DFT results

Compound & Space group & Case & Method & Remark & Result \\
\hline
cubic rhodium & #225 & in tension along [211], other stresses relaxed & RPBE & not checked against measurements; in r2SCAN an instability sets in before the peak & engineering tensile strain at peak stress 15 % \\
a 6-atom Pd cluster on Ag(111) & - & lowest form found, unreacted with the surface & GGA-PBEsol & the same calculation in r2SCAN+rVV10 missed its lab check; rests on an intact structure that is metastable against reacting with the surface & E$_b$/n relative to isolated adatoms (positive = attractive) 0.65 eV; energy to remove one atom from the cluster as an isolated adatom 0.94 eV; energy per atom relative to the bulk metal 0.82 eV; binding energy per atom relative to free atoms (positive = bound) 3.62 eV; energy to split into supported clusters of 4 and 2 atoms 1.35 eV; energy to split into supported clusters of 3 and 3 atoms 1.38 eV \\